* Zr2Zn3 (space group P4/mbm), (100) surface, 12.9 Å film: DFT (LDA) density of states within about 0.2 eV of the Fermi level 0.666 states/eV per atom
* BaCu2P2 (space group I4/mmm), (100) surface, 7.9 Å film: DFT-r2SCAN (remark: doubtful) density of states within about 0.2 eV of the Fermi level 0.487 states/eV per atom
* SrAu4CuGa2 intermetallic (space group R-3m, No. 166): DFT-HSE06 density of states within about 0.2 eV of the Fermi level 0.328 states/eV per atom
* Ca2PdCuAl4 intermetallic (space group Amm2, No. 38), (010) surface, film 6.2 angstroms in thickness: HISS density of states within about 0.2 eV of the Fermi level 0.593 states/eV per atom
* Pd4Ag5 intermetallic (space group I4/mmm, No. 139): HSE12s density of states within about 0.2 eV of the Fermi level 0.210 states/eV per atom
* Hf2ZnIn intermetallic (space group P4/mmm, No. 123), (110) surface, film 8.5 angstroms in thickness: r²SCAN+SOC density of states within about 0.2 eV of the Fermi level 0.949 states/eV per atom
* Ca4Pt2Pd intermetallic (space group R-3m, No. 166), (0001) surface, film 7.9 angstroms in thickness: DFT-PBEsol density of states within about 0.2 eV of the Fermi level 0.338 states/eV per atom
* Cu3Al2 intermetallic (space group R-3m, No. 166), (10-11) surface, film 4.7 angstroms in thickness: AM05 density of states within about 0.2 eV of the Fermi level 0.401 states/eV per atom
* yttrium indium selenide Y5InSe4 (space group I4/m, No. 87), (100) surface, film 9.2 angstroms in thickness: r²SCAN+D3(BJ)-ATM density of states within about 0.2 eV of the Fermi level 0.403 states/eV per atom
* MnAu3 intermetallic, (100)-oriented slab, thickness ~8 Å, Cu replacing the outermost Au atoms: DFT-r2SCAN density of states within about 0.2 eV of the Fermi level 0.457 states/eV per atom, spin polarisation near the Fermi level -28.67 %, largest spin moment on one atom 4.476 μB
* Sc3Ru2Cu intermetallic (space group P4/mmm, No. 123), (110) surface, film 9.1 angstroms in thickness: r²SCAN+rVV10 (remark: doubtful) density of states within about 0.2 eV of the Fermi level 0.641 states/eV per atom
* Ir5Co intermetallic (space group P-62m, No. 189), (10-10) surface, film 12.1 angstroms in thickness: DFT-r2SCAN (remark: not the ground state) density of states within about 0.2 eV of the Fermi level 1.116 states/eV per atom, spin polarisation near the Fermi level -5.18 %, largest spin moment on one atom 1.997 μB
* Au3Cu, (0001) film, about 12 Å thick ({0001} on the underlying hexagonal axes), with Ag for the outermost Au: DFT-HSE06 (remark: doubtful) density of states within about 0.2 eV of the Fermi level 0.421 states/eV per atom
* Ti2Pt3 intermetallic (space group Cmcm, No. 63), (010) surface, film 4.7 angstroms in thickness: DFT-r2SCAN density of states within about 0.2 eV of the Fermi level 0.811 states/eV per atom
* ordered Hf2Ge0.5Si0.5(101) surface (space group P4/mcc, No. 124), film 8.1 angstroms in thickness: DFT-r2SCAN density of states within about 0.2 eV of the Fermi level 0.622 states/eV per atom
* scandium palladium aluminum silicide Sc3PdAl3Si2 (space group P-62m, No. 189), (10-10) surface, film 11.4 angstroms in thickness: DFT-r2SCAN density of states within about 0.2 eV of the Fermi level 0.283 states/eV per atom